{"compound": "monoclinic La4Ru2Ag5", "space_group": "P2/m, No. 10", "method": "r²SCAN", "interband ε2 (3 eV)": 12, "interband ε2 (5 eV)": 5.3}